DFT results

- Pd3Zn (space group Pm-3m, cubic): r2SCAN meta-GGA mean atomic volume 14.5 Å³ per atom
- Ca2N2S (space group C2/c, monoclinic): r2SCAN meta-GGA bulk modulus B 64 GPa
- Rb2Au2PaTe4 (space group C2/m, monoclinic): r2SCAN+rVV10 DOS effective mass m_d* of the conduction band 11 m0, effective density of states in the conduction band at 300 K 9.7e+20 cm^-3, splitting between the lowest CB and the next like-spin CB 0.11 eV, effective mass of a hole (m*_h) 7.0 m0, hole density-of-states effective mass 7.1 m0, effective density of states in the valence band at 300 K 4.8e+20 cm^-3
- AsF5 (arsenic(V) fluoride) (space group P6_3/mmc, hexagonal): HSE06 hybrid DFT calculated E_g (direct) 7.60 eV, calculated energy gap including spin-orbit interaction 7.59 eV